non-crystalline ZnO-B2O3-SiO2 (molar ratio 49.7:24.2:26.1) | r²SCAN with HSE06's shift (remark: a learned potential made the glass) | theoretical Tauc gap 4.61 eV | refractive index at 633 nm 1.630
non-crystalline HfO2-Ta2O5-TiO2 (molar ratio 53.7:22:24.4) | r²SCAN with HSE06's shift (remark: a learned potential made the glass) | theoretical Tauc gap 4.39 eV | refractive index at 633 nm 2.136
non-crystalline TiO2-HfO2 (molar ratio 51:49) | r²SCAN with HSE06's shift (remark: a learned potential made the glass) | theoretical Tauc gap 4.22 eV | refractive index at 633 nm 2.242
non-crystalline B0.53Al0.31Si0.16O0.93N0.44 | r²SCAN with HSE06's shift (remark: a learned potential made the glass) | theoretical Tauc gap 5.19 eV | refractive index at 633 nm 1.683